Calculated properties

amorphous SiO2 surface bearing 4.1 OH groups per nm², reaction O-H* + WCl5 → O-WCl4* + HCl at a full inhibitor layer of acetic acid (bound by AcOH + OH* → C2H3O2* + H2O; 3.4 per nm²), less one molecule per cell,, 1.45 nm² cell, gas at 10 Pa by transition-state theory on r²SCAN+rVV10 (remark: not checked against measurements; an unconfirmed saddle; one patch of a glass that a learned potential made; the slab has a lower form; with estimated vibrations) -> Arrhenius activation energy of the reaction from the adsorbed state (400 °C) 1.39 eV, log10 of the prefactor of the reaction from the adsorbed state in s⁻¹ (400 °C) 13.2, log10 of the rate constant of the reaction from the adsorbed state in s⁻¹ (400 °C) 2.8, log10 of the reaction probability per collision (400 °C) -5.5
W(110) (clean surface), reaction MoCl5 → MoCl4* + Cl* at a full inhibitor layer of 1-hexene (bound by BuCHCH2 → C6H11* + ½ H2; 3.4 per nm²), less one molecule per cell,, 1.48 nm² cell, gas at 10 Pa by transition-state theory on r²SCAN+rVV10 (remark: not checked against measurements; an unconfirmed saddle; the inhibitors move aside, over an unknown barrier; with estimated vibrations) -> Arrhenius activation energy of the reaction from the adsorbed state (400 °C) 0.15 eV, log10 of the prefactor of the reaction from the adsorbed state in s⁻¹ (400 °C) 13.2, log10 of the rate constant of the reaction from the adsorbed state in s⁻¹ (400 °C) 12.1, log10 of the reverse rate constant in s⁻¹ (400 °C) 11.3, log10 of the forward rate per site in s⁻¹, ignoring the reverse reaction (400 °C) 4.1
amorphous Si3N4 surface with 4.3 NH2 nm⁻² and 4.3 NH nm⁻², reaction N-H* + MoO2Cl2 → N-MoO2Cl* + HCl at a full inhibitor layer of hexafluoroacetylacetone (enol) (bound by Hhfac + NH2* → C5HO2F6* + NH3; 1.7 per nm²), 1.16 nm² cell, gas at 10 Pa by transition-state theory on r²SCAN+rVV10 (remark: not checked against measurements; its edge-sharing tetrahedra may be unusually reactive; one patch of a glass that a learned potential made; the slab has a lower form; with estimated vibrations) -> Arrhenius activation energy of the reaction from the adsorbed state (400 °C) 0.82 eV, log10 of the prefactor of the reaction from the adsorbed state in s⁻¹ (400 °C) 11.4, log10 of the rate constant of the reaction from the adsorbed state in s⁻¹ (400 °C) 5.2, log10 of the reverse rate constant in s⁻¹ (400 °C) 10.4, log10 of the reaction probability per collision (400 °C) -8.7